A neutral vacancy on the phosphorus sublattice in ordered AlP$_{0.25}$As$_{0.75}$ (Pmm2, No. 25) (32-atom supercell, referenced to the pure elements) was studied in PET-OMat-S (machine-learned potential), where its formation energy equals 3.91 eV.
A neutral Si vacancy (next to 1 Ge and 3 Si) in SiGe (Ama2) (32-atom cell, Ge-rich) was studied in PET-MAD-S 1.6 (machine-learned potential) (remark: doubtful: a label or description may not fit the structure that was computed), where its formation energy equals 2.80 eV.